Calculated properties

r2SCAN+rVV10 run on hydroxylated monoclinic (-111) HfO2 with surface densities of 2.3 × 10¹⁴ cm⁻² terminal OH, 2.3 × 10¹⁴ cm⁻² bridging OH and 2.3 × 10¹⁴ cm⁻² H2O, surface Hf atom (bonded to 7 O; 2.0 Å below the adsorbate-free surface's top heavy atom) beside reacted HCl (split into Cl (on Hf) and H (on O)), coverage 0.76 × 10¹⁴ cm⁻² (remark: other products may be lower) finished: min. Hf-O bond distance = 2.04 angstrom, longest Hf-O bond distance = 2.28 angstrom
r2SCAN run on amorphous oxide with a metal composition of In:Ga:Zn = 2:1:3, Zn atom (neighbours O at 1.98, 2.04, 2.05 and 2.07 Å; nearest metal Ga at 2.86 Å; 2.27 Å from the defect) at an O vacancy (charge +2; the missing O was bonded to 1 In, 1 Ga and 2 Zn; nearest metals Zn at 2.1 Å, Zn at 2.3 Å, In at 2.4 Å, Ga at 2.4 Å and Zn at 3.3 Å) (remark: not checked against measurements; a learned potential made the glass; without the cell's charged background, about 0.2 eV higher per unit of positive charge; with the core hole its sign may differ) finished: Zn 1s binding energy shift in the initial-state approximation, relative to the Zn mean in the pristine film = 0.71 eV, defect-induced initial-state shift in the Zn 1s binding energy of the same atom = 0.99 eV
HSE06 run on N-decorated O vacancy near the interface of amorphous La2O3 on amorphous SiO2, within non-crystalline La2O3, 1.8 Å from interface no. 1 (remark: one site in one model; not checked against measurements) finished: detachment energy of nitrogen as a free atom, with the charge state staying at 0 = 5.82 eV, Eb(N) at EF = EC of a-La2O3 (vs. free N atom, Eb > 0 means bound) = 8.55 eV
HSE06 on r2SCAN geometries run on B-doped InGaZnO4 (R3m, 25% of Zn sites substituted, 3.1×10²¹ cm⁻³), crystalline, Ga and Zn in distinct layers, ordered neutral dopants, lattice constants fixed at pristine r2SCAN values, dopant site symmetry m, SOC neglected (remark: not checked against measurements; the host is distorted throughout the cell; another form is close in energy, and other methods may prefer it) finished: EC(doped) − EC(undoped) with the host cores aligned = -0.371 eV, band-unfolding weight of the CBM state = 93 %, boron character of the conduction band edge = 1.0 %
ωB97M-V//r2SCAN+rVV10 run on CHF3 adsorbed on hydroxylated bixbyite In2O3(111), with 3.4 bridging OH per nm², coverage 0.56 per nm², intact (remark: not checked against measurements) finished: Ead (negative values indicate attraction to the surface) = -0.52 eV
LAK on r2SCAN geometries run on amorphous InGaZnO4 (cooled at 3 K/ps), metal atom (of those within 4 Å) whose 1s level changes most at an O vacancy (charge +2) (remark: such values missed their lab check; a learned potential made the glass; some sites include a lasting rearrangement of the glass) finished: arithmetic mean of the unsigned ⁶⁷Zn quadrupole couplings C_Q (eQV_zz/h) at 12 such zinc sites = 37.3 MHz, unsigned ⁶⁷Zn QCC (C_Q), min. over 12 Zn sites = 20.0 MHz, 12-site maximum of the magnitude of C_Q = eQV_zz/h for Zn-67 where the atom in question is Zn = 55.7 MHz, 1σ dispersion in the magnitude of C_Q (e²qQ/h) for ⁶⁷Zn over 12 zinc sites = 12.9 MHz, size of the quadrupole coupling C_Q of ⁶⁷Zn, mean over the 8 sites where it's bonded to 4 O = 29.7 MHz
HISS run on monoclinic ZrO2 (P21/c), C-for-O substitution, at the O site with 4 Zr neighbors (average distance 2.21 Å), spin moment 0 μB in the 0 charge state and 1 μB in the -1 charge state, with the 0 charge state in a metastable structure (remark: one charge is never the lowest (negative U); a lower electronic state was found; one vibration describes it poorly; from an extrapolated curve; such values missed their lab check) finished: Huang–Rhys factor in charge state -1, starting from the geometry of charge state 0 = 100
r2SCAN+rVV10 run on ferroelectric o-phase (Pca21) Hf0.5Zr0.5O2 (001) layer between two grounded Ta-terminated TaN (111) contacts, 8 cation planes thick, ordered alloy, rock-salt TaN strained to fit the film, abrupt single-domain model, polarization counted from cubic fluorite, with 1/2 H added for each outermost cation at its top interface, at the top electrode (remark: this method missed its lab check; an electrode reconstructed; includes any change in the interface's bonding) finished: electron barrier change ΔΦn upon polarization switching (away from the electrode minus toward it) = -0.04 eV, effective interfacial screening length = -0.003 angstrom
RPBE//rev-vdW-DF2 run on the reaction (CH3)2NNH2* → N(CH3)2* + NH2* on Rh(111) precovered with 2.5 Me-amd per nm², 1.57 nm² cell, Me-amd: N,N'-dimethylacetamidinate (remark: the clean surface's cell may differ in width) finished: transition-state energy relative to that on the clean surface, both referenced to the gas phase = 1.54 eV
r2SCAN+rVV10 on rescaled rev-vdW-DF2 geometries run on palladium replacing one molybdenum atom 4.6 Å beneath the silicon-terminated (10-11) face of hexagonal MoSi2 (remark: the same calculation in rev-vdW-DF2 missed its lab check on pure metals) finished: substitution energy of Pd for Mo relative to bulk Pd and bulk Mo = 1.54 eV
binary-encounter-Bethe (BEB) theory on G0W0 levels//ωB97X-D3(BJ) run on gaseous NbO, name: niobium monoxide (remark: not checked against measurements) finished: total electron impact ionisation cross-section at 50 eV = 7.74 Å², total electron impact ionisation cross-section at 70 eV = 7.89 Å², total electron impact ionisation cross-section at 100 eV = 7.56 Å², total electron impact ionisation cross-section at 200 eV = 5.98 Å², total electron impact ionisation cross-section at 500 eV = 3.54 Å², total electron impact ionisation cross-section at 1000 eV = 2.15 Å²
HSE06-D3(BJ)//r2SCAN+rVV10 run on bulk CuCl (F-43m), etch reaction CuCl(s) + Hdmae(g) → Cu(dmae)(g) + HCl(g) (dmae = 2-dimethylaminoethoxide) (remark: only r2SCAN+rVV10 has a lab check's verdict) finished: overall reaction energy, normalised to the number of atoms removed = 3.56 eV
PBE0-D3(BJ) on r2SCAN+rVV10 geometries run on SiOₓ (amorphous, x = 1.75, cell formula Si40O70), one He atom, most favorable site in one cell, center to nearest glass atom 3.08 Å before insertion, shortest contact after insertion 3.10 Å for He–O (remark: not checked against measurements; the glass is a bond-switching model) finished: dissolution energy (referenced to the free gas, negative if favorable) = -0.06 eV
r2SCAN+rVV10 run on wurtzite GaN with Ca on 25% of the cation sites and Nb on 12.5% of the cation sites, stress-free, one quasi-random Ga30Ca12Nb6N48 cell, single domain (remark: not checked against measurements) finished: stress-form piezoelectric constant (e31) = -0.74 C/m2, stress-form piezoelectric constant (e15) = -0.41 C/m2, e31,f = -0.89 C/m2
ωB97M-V//r2SCAN+rVV10 run on SiH2Cl2 adsorbed on bare Si(111), with adatoms and rest atoms (2×2), coverage 0.65 per nm², intact (remark: the same calculation in r2SCAN+rVV10 missed its lab check; at best metastable, as a reacted form is lower in r2SCAN+rVV10) finished: Ead (negative values indicate attraction to the surface) = -0.51 eV
DD-PBE0 on HSE06 geometries run on zinc-blende InP (F-43m), Mg–vacancy complex (Mg_In–V_P), charge +1, spin 1/2, about C3v symmetry, nucleus: Mg with 3 P at 2.46 Å, part of the defect, 4.65 Å from the atom with the most spin (remark: this charge is never the stable one; the isotropic part lacks core polarization) finished: isotropic hyperfine constant a(²⁵Mg) = 0.02 MHz, axial component b of the ²⁵Mg hyperfine tensor (A∥ = A_iso + 2b) = -0.30 MHz